{"compound": "ZrSiTe", "space_group": "P4/nmm, #129", "method": "r2SCAN+rVV10", "total magnetic moment per atom [μB per atom]": 0.00}
{"compound": "UMn₂P₂", "space_group": "I4/mmm, #139", "method": "PBE", "total magnetic moment per atom [μB per atom]": 0.00}
{"compound": "CrMnFe₄As₂", "space_group": "Amm2, #38", "method": "r2SCAN", "total magnetic moment per atom [μB per atom]": 0.00}
{"compound": "B2 PrZn", "method": "PBE", "remark": "4f moments left out", "total magnetic moment per atom [μB per atom]": 0.00}
{"compound": "CsGaO₂", "space_group": "Ima2, #46", "method": "r2SCAN", "total magnetic moment per atom [μB per atom]": 0.00}
{"compound": "BiSc₃O₄Cl₄", "space_group": "P4mm, #99", "method": "r2SCAN+rVV10", "total magnetic moment per atom [μB per atom]": 0.00}
{"compound": "chalcopyrite AgInTe₂", "method": "HSE06+D3", "total magnetic moment per atom [μB per atom]": 0.00}
{"compound": "GeAs₄Se", "space_group": "P3m1, #156", "method": "r2SCAN+rVV10", "total magnetic moment per atom [μB per atom]": 0.00}
{"compound": "RbMoBr₆", "space_group": "R3̄m, #166", "method": "r2SCAN+rVV10", "total magnetic moment per atom [μB per atom]": 0.12}
{"compound": "CrAt₃", "space_group": "R3̄, #148", "method": "HSE06+D3", "total magnetic moment per atom [μB per atom]": 0.75}
{"compound": "KLaTe₄", "space_group": "P4/nbm, #125", "method": "r2SCAN", "total magnetic moment per atom [μB per atom]": 0.00}
{"compound": "Cs₂InCrCl₆", "space_group": "Fm3̄m, #225", "method": "r2SCAN+U", "total magnetic moment per atom [μB per atom]": 0.00}
{"compound": "EuIr₄In₂Ge₄", "space_group": "I4̄2m, #121", "method": "r2SCAN", "total magnetic moment per atom [μB per atom]": 0.00}
{"compound": "SrMgZnN₂", "space_group": "P3̄m1, #164", "method": "HSEsol", "total magnetic moment per atom [μB per atom]": 0.00}
{"compound": "stannite Cu2ZnSiTe4", "space_group": "I-42m", "method": "r2SCAN+rVV10", "total magnetic moment per atom [μB per atom]": 0.00}
{"compound": "beta-pyrochlore CsOs₂O₆", "method": "r2SCAN", "total magnetic moment per atom [μB per atom]": 0.00}